Simulation summary

monolayer MoSe2 on a polar monolayer of α-In2Se3-type Ga2Se3, 2×2 on √3×√3 cells, rotated by 30°, the polar layer strained to fit by r²SCAN+rVV10 (remark: not checked against measurements) -> biaxial strain of the α-In2Se3-type Ga2Se3 layer 0.97 %, magnitude of the electrostatic potential step across a lone α-In2Se3-type Ga2Se3 layer on this lattice 1.255 V, MoSe2 layer biaxial strain 0.00 %
single-layer GaSe stacked on polar single-layer Ga2Se3 with the α-In2Se3 structure, 1×1 on 1×1 cells, the polar layer strained to fit by r²SCAN+rVV10 (remark: not checked against measurements) -> biaxial strain of the α-In2Se3-type Ga2Se3 layer -0.67 %, magnitude of the electrostatic potential step across a lone α-In2Se3-type Ga2Se3 layer on this lattice 1.303 V, GaSe layer biaxial strain 0.00 %
single-layer BN stacked on polar single-layer Ga2Se3 with the α-In2Se3 structure, √7×√7 on √3×√3 cells, rotated by 11°, the polar layer strained to fit by r²SCAN+rVV10 (remark: not checked against measurements) -> biaxial strain of the α-In2Se3-type Ga2Se3 layer 1.04 %, magnitude of the electrostatic potential step across a lone α-In2Se3-type Ga2Se3 layer on this lattice 1.253 V, BN layer biaxial strain 0.00 %